- Bi5In4Ba5 (space group P4nc): DFT (r2SCAN) incompressibility 32 GPa
- Al2Ca3N4 (space group C2/c): r2SCAN+rVV10 incompressibility 124 GPa
- AlZn3AsS3 (space group R3m): DFT (r2SCAN) incompressibility 76 GPa
- AlAuSc (space group P-62c): DFT (r2SCAN) incompressibility 113 GPa
- CuV(PO4)2 (space group P-1): r2SCAN+U+rVV10 incompressibility 90 GPa
- HgRb2SiSe4 (space group I-42m): DFT (r2SCAN) incompressibility 23 GPa
- SnBe2SiP4 (space group I-4): r2SCAN+rVV10 incompressibility 90 GPa
- Al6TaTi (space group P4/mmm): DFT (r2SCAN) incompressibility 129 GPa
- SnTe5 (space group P2/m): DFT (r2SCAN) incompressibility 32 GPa
- Pd4Ca4Si3 (space group C2/c): DFT (r2SCAN) incompressibility 79 GPa
- Ni12K2As7 (space group P-6): DFT (PBEsol) incompressibility 131 GPa
- YAB (YAl3B4O12): DFT (r2SCAN) incompressibility 205 GPa
- CdMg3S4 (space group P-4m2): r2SCAN+rVV10 incompressibility 61 GPa
- CdSr2As2 (space group Cmc21): r2SCAN+rVV10 incompressibility 45 GPa
- CdNa2SiO4 (space group Pc): DFT (r2SCAN) incompressibility 75 GPa
- Nb3ZrC4 (space group R-3m): DFT (r2SCAN) incompressibility 291 GPa